According to HISS, an As dangling bond (backed by one As, one Ga and one In) with added SH near the interface of Al2O3 on As-terminated In0.5Ga0.5As(001) (1.3 Å into the In0.5Ga0.5As from interface 2, the lower As-terminated (001) face of In0.5Ga0.5As against Al2O3) (remark: one site in one model; a metastable level in HSE06; a lower structure may be missing; the passivant doesn't stay bonded at the defect; the defect moves or rebonds away from this site; its depth differs with its charge; the same calculation in HSE06 missed its lab check) has a -1/-2 trap level above the In0.5Ga0.5As valence band edge of 0.70 eV.